DFT results

* Mn₅Fe₂H₁₃ (R3, no. 146): r2SCAN largest atomic magnetic moment 3.74 μ_B, volume magnetization μ_0M 0.00 T, Fermi-level spin polarization magnitude 0.00 %, FM stabilisation energy against the most favourable competing order -164 meV per magnetic atom
* MnFeNi₆ (P4/mmm, no. 123): r2SCAN largest atomic magnetic moment 3.55 μ_B, FM stabilisation energy against the most favourable competing order 89 meV per magnetic atom
* Fe4CoAlSi4 (R3m): r2SCAN (remark: the magnetic order is undecided) largest atomic magnetic moment 0.42 μ_B, volume magnetization μ_0M 0.00 T, Fermi-level spin polarization magnitude 0.00 %, FM stabilisation energy against the most favourable competing order -2 meV per magnetic atom
* TaWO₅ (C2/c, no. 15): r2SCAN+U largest atomic magnetic moment 0.41 μ_B, volume magnetization μ_0M 0.00 T, FM stabilisation energy against the most favourable competing order -6 meV per magnetic atom
* Ni₃Sb (Pm3̄m, no. 221): r2SCAN (remark: the magnetic order is undecided) largest atomic magnetic moment 0.13 μ_B, volume magnetization μ_0M 0.09 T, Fermi-level spin polarization magnitude 21 %, FM stabilisation energy against the most favourable competing order 1.3 meV per magnetic atom
* PrCr₂Si₂C (P4/mmm, no. 123): PBEsol (remark: 4f moments left out; the magnetic order is undecided) largest atomic magnetic moment 0.45 μ_B, volume magnetization μ_0M 0.13 T, Fermi-level spin polarization magnitude 26 %, FM stabilisation energy against the most favourable competing order 4 meV per magnetic atom
* Mn₂PN₃ (Cmc2₁, no. 36): r2SCAN largest atomic magnetic moment 3.78 μ_B, volume magnetization μ_0M 0.00 T, FM stabilisation energy against the most favourable competing order -314.5 meV per magnetic atom
* Ni₇GeO₁₂ (P1, no. 1): r2SCAN+U largest atomic magnetic moment 1.63 μ_B, volume magnetization μ_0M 0.51 T, FM stabilisation energy against the most favourable competing order 3 meV per magnetic atom
* Mn2TiO6 (P-31m): r2SCAN+U largest atomic magnetic moment 2.53 μ_B, volume magnetization μ_0M 0.00 T, FM stabilisation energy against the most favourable competing order -6 meV per magnetic atom
* Zr₂TiCl₆ (P6₃/m, no. 176): r2SCAN+U+rVV10 largest atomic magnetic moment 1.19 μ_B, volume magnetization μ_0M 0.00 T, FM stabilisation energy against the most favourable competing order -1 meV per magnetic atom
* CoMnO₂ (I4̄2d, no. 122): r2SCAN+U largest atomic magnetic moment 3.99 μ_B, volume magnetization μ_0M 0.47 T, FM stabilisation energy against the most favourable competing order -151 meV per magnetic atom
* K₂HfTe₂Br (P3̄m1, no. 164): r2SCAN+rVV10 (remark: the magnetic order is undecided) largest atomic magnetic moment 0.10 μ_B, volume magnetization μ_0M 0.01 T, Fermi-level spin polarization magnitude 17 %, FM stabilisation energy against the most favourable competing order 1 meV per magnetic atom
* Ni₆PtO₈ (Fm3̄m, no. 225): r2SCAN+U+rVV10 largest atomic magnetic moment 1.67 μ_B, volume magnetization μ_0M 0.00 T, FM stabilisation energy against the most favourable competing order -101 meV per magnetic atom
* ordered Sr₀.₅Ca₁.₅AlGeO₆ (Pm, no. 6): r2SCAN+rVV10 (remark: the magnetic order is undecided) largest atomic magnetic moment 0.17 μ_B, volume magnetization μ_0M 0.10 T, Fermi-level spin polarization magnitude 47 %, FM stabilisation energy against the most favourable competing order 1 meV per magnetic atom
* CrTiO₃ (Cc, no. 9): r2SCAN+U largest atomic magnetic moment 2.37 μ_B, volume magnetization μ_0M 0.46 T, FM stabilisation energy against the most favourable competing order -39 meV per magnetic atom
* Cs₂GaO₂ (Ibam, no. 72): r2SCAN (remark: the magnetic order is undecided) largest atomic magnetic moment 0.01 μ_B, volume magnetization μ_0M 0.01 T, Fermi-level spin polarization magnitude 1 %
* Fe2Pd (I4/mmm): r2SCAN largest atomic magnetic moment 3.07 μ_B, volume magnetization μ_0M 1.87 T, Fermi-level spin polarization magnitude 72 %, FM stabilisation energy against the most favourable competing order 9 meV per magnetic atom
* NiZr(BO3)2 (R-3): r2SCAN largest atomic magnetic moment 1.69 μ_B, volume magnetization μ_0M 0.00 T, FM stabilisation energy against the most favourable competing order -2 meV per magnetic atom
* WMn₃B₄ (P2₁/m, no. 11): r2SCAN largest atomic magnetic moment 2.56 μ_B, volume magnetization μ_0M 1.19 T, Fermi-level spin polarization magnitude 8 %, FM stabilisation energy against the most favourable competing order 23 meV per magnetic atom
* La₂FeRhO₆ (P2₁/c, no. 14): r2SCAN (remark: the magnetic order is undecided) largest atomic magnetic moment 3.80 μ_B, volume magnetization μ_0M 0.47 T
* iron(III) oxide (C2/m, no. 12): r2SCAN+U largest atomic magnetic moment 3.96 μ_B, volume magnetization μ_0M 0.53 T, FM stabilisation energy against the most favourable competing order -271 meV per magnetic atom [measured: Fe2O3 (α, corundum, R-3c): ordered moment 5 μB (for Fe, approximate, neutron diffraction); Fe2O3 (γ, spinel, Fd-3m): saturation magnetisation 0.52 T (293 K)]
* CoBe6B2 (P-62m): r2SCAN (remark: the magnetic order is undecided) largest atomic magnetic moment 1.10 μ_B, volume magnetization μ_0M 0.00 T, Fermi-level spin polarization magnitude 0.00 %, FM stabilisation energy against the most favourable competing order -1.3 meV per magnetic atom
* Sr2CuTaO6 (I4/m): r2SCAN+U largest atomic magnetic moment 1.03 μ_B, volume magnetization μ_0M 0.00 T, FM stabilisation energy against the most favourable competing order -85.5 meV per magnetic atom
* Co₆Ni₉Ga (R3̄m, no. 166): r2SCAN largest atomic magnetic moment 1.90 μ_B, volume magnetization μ_0M 1.13 T, Fermi-level spin polarization magnitude 71 %, FM stabilisation energy against the most favourable competing order 83 meV per magnetic atom